First-principles data

We ran MACE-MPA-0 (machine-learned potential) on Co3Au (space group Pm-3m) and found that its arithmetic mean of the Voigt and Reuss shear moduli is 83.72 GPa, its VRH Young's modulus is 217.5 GPa, its c11 is 251.9 GPa, its c12 is 144.1 GPa, its c44 is 112.5 GPa and its Hill-averaged Poisson ratio is 0.299.

When W3MoS4Te3Se (space group Pm) is calculated with LDA, the hole effective mass m_h* harmonically averaged over directions is 1.202 m₀.